First-principles data

## CaMg7Si8As16 (P1)
DFT-r2SCAN results
modulus of rigidity (G): 27 GPa
tensile modulus: 71 GPa

## ordered ZnSn0.5Ge0.5N2 (Pmn21)
DFT-HSE06 results
theoretical bandgap energy: 2.0 eV

## BiCd2Te4 (R-3m)
r2SCAN+rVV10 results
D_calc: 6.29 g cm⁻³
energy above the convex hull of competing phases: 156 meV per atom
cohesive energy: 2.39 eV/atom
total density of states (TDOS) at E_F: 0.72 per eV per atom

## Sc2TeS2 (Immm)
DFT-r2SCAN results
modulus of rigidity (G): 33 GPa
tensile modulus: 83 GPa

## lithium oxychloride (Pm-3m)
DFT-HSE06 results
theoretical smallest direct gap: 6.43 eV

## RbMnZnAs2 (I-4m2)
DFT-r2SCAN results
heat of formation: -0.5 eV/atom

## Y6Zr21C26 (Fm-3m), hydrogen in an interstitial position
DFT-PBEsol results
binding energy (BE) of one additional H atom: 1.51 eV
relaxation volume of one H interstitial: -0.2 Å^3
H-induced change in net cell magnetic moment (one atom added): -0.84 Bohr magnetons

## MgZnHfS4 (P4122)
r2SCAN+rVV10 results
volume: 20 Å3/atom

## Sc2Ta2W3Re2 (P-3m1), (02-21) surface
r2SCAN+rVV10 results
surface formation energy: 3.1 J/m²

## Sc2CrO6 (I-42m)
DFT-r2SCAN results
compression modulus: 161 GPa

## BiCuBr4 (P4122)
DFT-HSE06 results
theoretical bandgap energy: 2.6 eV

## Sc2HfPt3SnSb2 (Cmc21)
r2SCAN+rVV10 results
heat of formation: -1.0 eV/atom

## Pb7Cr8SnO32 (P1)
DFT-r2SCAN results
D_calc: 5.88 g cm⁻³
cohesive energy: 4.71 eV/atom

## Ti2MoFe (Fm-3m)
DFT-r2SCAN results
remark: the magnetic order is undecided
max. atomic moment: 2.11 Bohr magnetons
spontaneous magnetization: 0.25 T
unsigned degree of spin polarisation at E_F: 48 %
energy of the lowest non-ferromagnetic order relative to the ferromagnetic state: 1 meV per magnetic atom

## Cd4ZnBe3S8 (Pc)
r2SCAN+rVV10 results
magnetic moment: 0.0 μB per atom

## (100)-oriented Ir(HF2)3 surface (Im-3), another cut of the same face
r2SCAN+rVV10 results
remark: perhaps lowered by a distortion
surface formation energy: 0.7 J/m²

## Lu8Si4O19(O2) (P1)
DFT-r2SCAN results
r2SCAN high-frequency relative permittivity: 3.40

## KTaN2 (R3)
DFT-r2SCAN results
D_calc: 4.89 g cm⁻³
energy above the convex hull of competing phases: 75 meV per atom
cohesive energy: 5.64 eV/atom

## Mn31OsN32 (Pm-3m)
DFT-r2SCAN results
max. atomic moment: 3.55 Bohr magnetons
spontaneous magnetization: 0.03 T
unsigned degree of spin polarisation at E_F: 10 %
energy of the lowest non-ferromagnetic order relative to the ferromagnetic state: -115 meV per magnetic atom

## Ge9O17 (P21)
DFT-r2SCAN results
theoretical bandgap energy: 1.8 eV

## CuAlF6 (R-3)
r2SCAN+rVV10 results
D_calc: 4.10 g cm⁻³
energy above the convex hull of competing phases: 35 meV per atom
cohesive energy: 4.42 eV/atom

## Rh7CuGe8 (Cm), (021) surface
DFT-r2SCAN results
r2SCAN molecular adsorption energy of H2: -0.15 eV

## Cs2NiPd29S4 (P1)
DFT-r2SCAN results
modulus of rigidity (G): 30 GPa
tensile modulus: 78 GPa

## Ta6SeS2 (Pmmn)
r2SCAN+rVV10 results
magnetic moment: 0.0 μB per atom